First-principles data

Q: What does DFT (PBE) give for Cs<sub>2</sub>CuAlBr<sub>6</sub> (space group #123)?
A: The lattice constant a is 5.285 Å, the lattice constant c is 11.45 Å, the density is 4.340 g/cm³ and the mean distance to the nearest neighbour is 2.798 Å.

Task: estimate the DFT (PBE) result for Al<sub>4</sub>P<sub>2</sub>AsSb (space group #8) (-1.5% axial strain in the [010] direction).
Answer: lattice constant a 13.50 Å, lattice constant b 3.997 Å, lattice constant c 7.059 Å, density 3.243 g/cm³, mean distance to the nearest neighbour 2.431 Å and shortest distance from Sb to its first shell of neighbours 2.594 Å

Task: estimate the DFT (PBE) result for Hf<sub>2</sub>ZrCN<sub>2</sub> (space group #5) (ordered variant in C2).
Answer: lattice constant a 5.621 Å, lattice constant b 9.757 Å, lattice constant c 5.623 Å, density 11.14 g/cm³, mean distance to the nearest neighbour 2.274 Å and β of the conventional cell 109.3 °

Task: estimate the DFT (PBEsol) result for Ca<sub>2</sub>In<sub>3</sub>As<sub>3</sub> (space group #99) (+0.5% axial strain in the [110] direction).
Answer: lattice constant a 4.432 Å, lattice constant c 9.417 Å, density 5.829 g/cm³, mean distance to the nearest neighbour 2.969 Å, shortest distance from Ca to its first shell of neighbours 3.007 Å and longest distance from Ca to its first shell of neighbours 3.588 Å